Task: estimate the MACE-MPA-0 (machine-learned potential) result for 2H-SiC [P6$_3$mc, hexagonal] (biaxial ε$_∥$ = -1.6%, (11-20) plane).
Answer: strain-induced change in total energy 9.259 meV/atom and average in-plane normal stress (+ tensile, − compressive) -8.986 GPa

Q: What does SevenNet-0+D3(BJ) (machine-learned potential) give for cubic AuCs [Pm-3m, cubic] (biaxial ε$_∥$ = +2.4%, (110) plane)?
A: The strain-induced change in total energy is 3.395 meV/atom and the average in-plane normal stress (+ tensile, − compressive) is 0.550 GPa.

Task: estimate the vdW-DF result for NaNCO [R3m] (-1% biaxial strain in the (11-20) plane).
Answer: strain-induced change in total energy 0.639 meV/atom and average in-plane normal stress (+ tensile, − compressive) -0.703 GPa

Task: estimate the rev-vdW-DF2 result for graphite (C) [P6$_3$/mmc, hexagonal] (-4.5% uniaxial deformation along [11-20], cell otherwise fixed).
Answer: strain-induced change in total energy 63.51 meV/atom and uniaxial stress (+ tensile, − compressive) -53.77 GPa

Q: What does MACE-MPA-0 (machine-learned potential) give for NiAs-type ScTe (+1.2% [0001] uniaxial strain)?
A: The strain-induced change in total energy is 0.445 meV/atom and the uniaxial stress (+ tensile, − compressive) is 0.454 GPa.

Task: estimate the vdW-DF result for cubic BaF$_2$ (+2.4% uniaxial deformation along [001], cell otherwise fixed).
Answer: strain-induced change in total energy 3.875 meV/atom and uniaxial stress (+ tensile, − compressive) 2.473 GPa

Task: estimate the PET-OMat-S (machine-learned potential) result for CsCl-type AuMg (-2.4% [001] uniaxial strain).
Answer: strain-induced change in total energy 1.759 meV/atom and uniaxial stress (+ tensile, − compressive) -1.335 GPa

Q: What does PET-OMat-S (machine-learned potential) give for infinite-layer CuCaO$_2$ (under biaxial strain of +2% in the (100) plane, other dimensions fixed)?
A: The strain-induced change in total energy is 7.405 meV/atom and the average in-plane normal stress (+ tensile, − compressive) is 4.596 GPa.